Calculated properties

When VO in Pmmn is calculated with r2SCANh, the largest atomic magnetic moment is 2.14 μB, the saturation magnetisation μ_0M_s is 0.00 T and the energy gain of the FM state over the most stable alternative spin configuration is -370 meV per magnetic atom. We ran r2SCAN+rVV10 on Na2AlBS4 in C2/c and found that its magnetic moment per atom is 0.0 μB per atom. When HoZnCH in P4/nmm is calculated with hybrid DFT (HSE06) (remark: 4f levels left out), the calculated E_gap is 0.6 eV. We ran DFT (r2SCAN) on ordered Na0.2Li0.8 in #87 and found that its density is 0.69 g/cm³, its cohesive energy is 1.45 eV/atom and its D(E_F) is 0.45 per eV per atom.